P-for-Si substitution in layer 5 of wide a-Ti₀.₅₀(Si,Ge)0.50/Si₀.₅Ge₀.₅ interface sample 3 (site 3, NN: 1 Ge + 3 Si) by a tunnelling model on r²SCAN (VASP, relaxed) => log10 of the contact resistivity in Ω cm² -9.33
amorphous Ti₀.₅₀(Si,Ge)0.50 contact to Si₀.₅Ge₀.₅ with Sb replacing Ge in the film (wide sample 9, site 5, neighbouring atoms 2 Ti, 2 Ge and 2 Si) by a tunnelling model on HSE06 with spin–orbit coupling => log10 of the contact resistivity in Ω cm² -8.59
Ga for Si in the film (site 11, with 6 Ti, 1 Ge and 2 Si as neighbours) at a contact of amorphous Ti0.50(Si,Ge)0.50 on Si0.5Ge0.5, sample 4 by a tunnelling model on r²SCAN (VASP, relaxed) => log10 of the contact resistivity in Ω cm² -9.03
In_Si at the a-Ti₀.₅₀Si₀.₅₀/Si contact (sample 10, plane 1, site 1, neighbours: 1 Ti, 4 Si) by a tunnelling model on r²SCAN (VASP, relaxed) => log10 of the contact resistivity in Ω cm² -8.64
interstitial As in the amorphous film of an a-Ti₀.₅₀Si₀.₅₀/Si contact (site 3, 2 Ti and 6 Si neighbors, sample 6) by a tunnelling model on r²SCAN (VASP, relaxed) => log10 of the contact resistivity in Ω cm² -9.29
B for Si in the film (site 2, with 2 Ti, 3 Ge and 1 Si as neighbours) at a contact of amorphous Ti0.33(Si,Ge)0.67 on Si0.5Ge0.5, sample 3 by a tunnelling model on HSE06 with spin–orbit coupling => log10 of the contact resistivity in Ω cm² -8.87
B_Si at the a-Ti₀.₅₀Si₀.₅₀/Si contact (plane 5, site 8, 4 Si neighbours, wide sample 1) by a tunnelling model on r²SCAN (our DFT code, on VASP's structure) => log10 of the contact resistivity in Ω cm² -9.08
S_Si at the a-Ti₀.₅₀Si₀.₅₀/Si contact (plane 4, site 8, 4 Si neighbours, wide sample 7) by a tunnelling model on r²SCAN (VASP, relaxed) => log10 of the contact resistivity in Ω cm² -9.40